orthorhombic BaPbHf₂O₆ (Amm2), point defect Ga_Pb, 1 in every 4 substituted by HISS => calculated largest energy gap near the Fermi level 2.518 eV, calculated highest occupied to lowest unoccupied eigenvalue gap 2.518 eV, net magnetic moment of the simulation cell (spin only) 1 Bohr magnetons, maximum spin magnetic moment on a single atom 0.228 Bohr magnetons
monoclinic ordered Cd₂Sn₀.₅Ge₀.₅O₄ (C2/m), neutral point defect Hᵢ, 28 atoms per supercell by HSE06 => calculated largest energy gap near the Fermi level 1.473 eV, calculated highest occupied to lowest unoccupied eigenvalue gap 0.000 eV
orthorhombic BaVO₃Cl (Pnma), point defect S_O (2-fold site), 1 in every 24 substituted by HISS => calculated largest energy gap near the Fermi level 3.530 eV, calculated highest occupied to lowest unoccupied eigenvalue gap 3.530 eV
tetragonal AgAuGa₂Se₄ (I-4) by HSE12+SOC => calculated largest energy gap near the Fermi level 1.054 eV, calculated highest occupied to lowest unoccupied eigenvalue gap 1.054 eV